DFT results

| compound | system | method | remark | electron affinity (EA) [eV] |
|---|---|---|---|---|
| MgSnS₂ (magnesium tin sulfide) | nanosheet, ε = +4% along the shortest lattice translation, zero transverse strain | r²SCAN | doubtful | 4.60 |